DFT results

Cu in the Σ19 (331)[1-10] symmetrical tilt grain boundary of fcc Al, interstitial, 2.88 solute atoms per nm² by PBEsol + Landauer transport (remark: the same calculation in r2SCAN missed its lab check on pure metals' clean boundaries; may not be converged) -> specific resistance added to the clean boundary's 0.053 fΩ m², specific resistance 0.391 fΩ m², mean electron reflection probability 36.3 %, Landauer conductance per area 0.9284 ×10¹⁵ S/m²
Mn_Ni substitutional defect at the (101) twin boundary of MnP-type NiSi, 1.98 solute atoms per nm² by r²SCAN + Landauer transport (remark: this method missed its lab check on pure metals' clean boundaries; a lower structure may exist; the solute hardly binds there; the solute's site lies off the boundary plane; the functionals differ widely on the added resistance; what a magnetic solute adds depends strongly on the functional; may not be converged) -> specific resistance added to the clean boundary's -0.030 fΩ m², specific resistance 1.64 fΩ m², mean electron reflection probability 50.7 %, Landauer conductance per area 0.3081 ×10¹⁵ S/m²
N impurity at the (111) Σ7 twist grain boundary in fcc Cu, interstitial, 0.86 solute atoms per nm² by LAK + Landauer transport (remark: the same calculation in r2SCAN missed its lab check on pure metals' clean boundaries; the solute changed the boundary's structure; may not be converged) -> specific resistance added to the clean boundary's 0.097 fΩ m², specific resistance 0.202 fΩ m², mean electron reflection probability 18.4 %, Landauer conductance per area 0.9106 ×10¹⁵ S/m²
[1-10]-axis Σ11 (113) symmetric tilt CSL boundary with boron solute atoms in body-centred cubic tungsten, interstitial, 3.0 solute atoms per nm² by LAK + Landauer transport (remark: the same calculation in r2SCAN missed its lab check on pure metals' clean boundaries; the functionals differ widely on the added resistance; may not be converged) -> specific resistance added to the clean boundary's 0.2 fΩ m², specific resistance 1.67 fΩ m², mean electron reflection probability 55.8 %, Landauer conductance per area 0.3331 ×10¹⁵ S/m²